With r²SCAN+rVV10, we obtain for manganese substituting for iridium in monoclinic Ir2 La5 O12 (C2/m) (1 out of 4) a near-Fermi-level density of states (DOS, window half-width ≈ 0.4 eV) of 0.165 states/eV per atom, a spin polarization ratio near the Fermi energy of 14.00 %, a total spin moment m_s of the cell of 1.996 Bohr magnetons and a maximum local spin moment of 2.666 Bohr magnetons. Calculations on triclinic Hf3 Ru1 S1 Zr3 (P1) with PBEsol+SOC yield a near-Fermi-level density of states (DOS, window half-width ≈ 0.4 eV) of 0.715 states/eV per atom. With DFT-HSE06, we obtain for a neutral As vacancy in YScAsSe (R3m) (28-atom cell) a near-Fermi-level density of states (DOS, window half-width ≈ 0.4 eV) of 0.437 states/eV per atom. With MS-PBEl, we obtain for Au substituting for Ru (site 1 of 2) in Hf5Ru3 (P4/mmm) (1 in 12) a near-Fermi-level density of states (DOS, window half-width ≈ 0.4 eV) of 0.695 states/eV per atom. With DFT (LDA), we obtain for cadmium substituting for scandium in cubic N4 Sc3 Ti1 (Pm-3m) (with 16.7% cadmium) a near-Fermi-level density of states (DOS, window half-width ≈ 0.4 eV) of 0.172 states/eV per atom. With r²SCAN-L, we obtain for ThSi2-type YSi2 (I41/amd) a near-Fermi-level density of states (DOS, window half-width ≈ 0.4 eV) of 0.441 states/eV per atom. With DFT-PBEsol, we obtain for boron substituting for nitrogen (site 4 of 8) in trigonal Cr1 Mo5 N8 Ti2 (P3m1) (with 12.5% boron) a near-Fermi-level density of states (DOS, window half-width ≈ 0.4 eV) of 0.461 states/eV per atom, a total spin moment m_s of the cell of 0.000 Bohr magnetons and a maximum local spin moment of 0.000 Bohr magnetons. With r²SCAN+D3(BJ), we obtain for antimony substituting for arsenic in orthorhombic As1 La2 Se1 (Pmmn) (1 out of 8) a near-Fermi-level density of states (DOS, window half-width ≈ 0.4 eV) of 0.398 states/eV per atom.